First-principles data

Within MACE-MPA-0 (machine-learned potential), LaIrBiO6 [P312] is found to have a formation energy from the elements of -1.79 eV per atom. Mg6SnO8 [Fm-3m] was studied in PBEsol, where its formation energy from the elements equals -2.51 eV per atom. Sc2Se3 (scandium(III) selenide) [R-3] was studied in PET-OMAD-S (machine-learned potential), where its C44 equals 32.74 GPa, its Poisson's ratio (Voigt–Reuss–Hill average) equals 0.213, its longitudinal wave speed c_L in a polycrystal equals 4.384 km/s, its aggregate shear-wave velocity V_S equals 2.648 km/s and its elastic-constant Debye temperature T_D equals 303.1 K. Ca2AlSbO6 [C2/m] was studied in PBEsol, where its formation energy from the elements equals -2.61 eV per atom. CuZnIn2 [P63/mmc] was studied in PET-OMAD-S (machine-learned potential) (remark: without LO-TO splitting), where its ω_max(Γ) equals 201 cm-1. In4GaP4As [Imm2] was studied in GFN1-xTB (tight binding), where its cell volume per atom equals 25.8 Å3/atom. NbNi2Ag [P4/mmm] was studied in MACE-MPA-0 (machine-learned potential), where its lowest zone-centre optic mode frequency (negative when imaginary) equals 95.27 cm-1. Mg2GeSiAs4 [I-4] was studied in LDA, where its m_h* (harmonic average over directions) equals 0.198 m0. K4SeTe [R-3m] was studied in PBEsol, where its static dielectric constant equals 6.2. Within HSE06, Ga2AlP2As [I-4m2] (-0.75% isotropic strain within the (001) plane) is found to have a calculated direct gap E_g,dir of 2.321 eV. ZrAuGa [P63/mmc] was studied in PET-OMat-S (machine-learned potential), where its lowest zone-centre optic mode frequency (negative when imaginary) equals -49.80 cm-1. Within r2SCAN, Mn6N [P-31m] is found to have a cell volume per atom of 9.8 Å3/atom. Sn4GeSi3 [Pmm2] was studied in r2SCAN, where its formation energy from the elements equals 0.13 eV per atom. CaPd2As3P [Imm2] was studied in r2SCAN, where its formation energy from the elements equals -0.46 eV per atom. CrAlSe3 [Cmc21] was studied in PBEsol0, where its highest spin moment of any atom equals 3.159 μ_B. Within r2SCAN, PdAl2Se4 [I-42m] is found to have a DOS within ~0.2 eV of E_F of 0.631 states/eV per atom. Within HSE06, NaTl4Br3I2 [C2/m] is found to have a formation energy from the elements of -1.03 eV per atom. K2PBr5 [I4mm] was studied in HSE06, where its effective mass of electrons equals 0.54 m0. Cd2Zn4SeS5 [P1] was studied in PBEsol, where its cell volume per atom equals 21.4 Å3/atom. AuTaO3 [R-3c] was studied in N12, where its C13 equals 185.7 GPa, its C33 equals 288.4 GPa, its C44 equals 103.6 GPa, its Poisson's ratio (Voigt–Reuss–Hill average) equals 0.345, its longitudinal wave speed c_L in a polycrystal equals 5.180 km/s and its aggregate shear-wave velocity V_S equals 2.519 km/s. Within LDA, HfTi2C2N [P3m1] is found to have a cell volume per atom of 10.3 Å3/atom. PbHg3Te4 [P-43m] was studied in r2SCAN, where its mass density equals 7.088 g cm⁻³, its mean nearest-neighbour (NN) spacing equals 2.902 Å, its unit-cell parameter a equals 6.761 Å and its avg. NN distance at the Pb site (4 neighbors) equals 3.106 Å. Bi2CrAlO6 [R3] was studied in PBEsol, where its magnetization M equals 0.30 Bohr magnetons per atom. Within HSE06, CaIr2O6 [P-31m] is found to have a DOS within ~0.2 eV of E_F of 0.301 states/eV per atom, a spin polarization near E_F of -100 % and a highest spin moment of any atom of 0.929 μ_B.